According to HSE06, a Si substitutional on B neighboring a N vacancy in c-boron nitride (charge 0, spin 1, about C3v symmetry, nucleus: B with 3 N at 1.54 to 1.56 Å and 1 Si at 2.18 Å, 2.18 Å from the atom with the most spin, mean of 3 alike) has a C$_{Q}$(¹¹B) of 0.47 MHz, a quadrupolar asymmetry parameter η$_{Q}$ of 0.12, a Voronoi spin population of the atom of 0.357 electrons, a s-projected spin magnetization within the atom's PAW sphere of 0.039 electrons and a p-projected spin magnetization within the atom's PAW sphere of 0.187 electrons.

According to HSE06, B on Si's site next to Mg on Si's site in 4H-SiC (P63mc) (4H polytype, charge 0, spin 3/2, on the quasi-cubic site of Si and the quasi-cubic site of Si, about C1 symmetry, nucleus: B with 4 C at 1.67 to 1.77 Å, part of the defect, 1.67 Å from the atom with the most spin) (remark: the ground state is unsure; the sign means little, as η is near 1) has a C$_{Q}$(¹¹B) of 0.39 MHz and a quadrupolar asymmetry parameter η$_{Q}$ of 0.97.